Simulation summary

We ran r2SCAN+rVV10 with HSE06 band edges + a polaron self-interaction correction on an Au-for-Cd substitution (Au_Cd) in wurtzite CdS (P6_3mc) (remark: spin-orbit coupling matters here, and is left out; less sure for a partly filled d or f shell; may be too deep; this method missed its lab check) and found that its (0/−) level relative to the valence band maximum is 1.09 eV and its (0/−) level's depth below the conduction band minimum is 1.14 eV.
We ran rev-vdW-DF2 on an ordered monolayer of the sulfonic acid C10H5F17O3S (R-SO3H → RSO3* + H*, R = 1H,1H,2H,2H-perfluorodecyl, H* on a surface anion) on bare wurtzite ZnO(10-10) (2.39 molecules/nm², 2 per cell) (remark: this kind of calculation missed its lab check; such tilts were far too large) and found that its mean θ_tilt (tail axis to surface normal) is 53 deg.